Computed values

Within DFT (r2SCAN), Mg3Cd3Se4Te2 [P3m1] is found to have a hole effective mass (harmonic mean over directions) of 0.369 m_e, an arithmetic mean of the Voigt and Reuss shear moduli of 15.48 GPa, a modulus of elasticity (Hill average) of 41.77 GPa, a second-order elastic constant C11 of 71.59 GPa and a second-order elastic constant C12 of 35.49 GPa. anti-Ruddlesden–Popper Ca₄Bi₂O (strained +3.6% in shear between [001] and [100]) was studied in DFT-PBEsol, where its hole effective mass (harmonic mean over directions) equals 0.187 m_e, its strain energy equals 2.539 meV/atom and its shearing stress (τ) equals 0.874 GPa.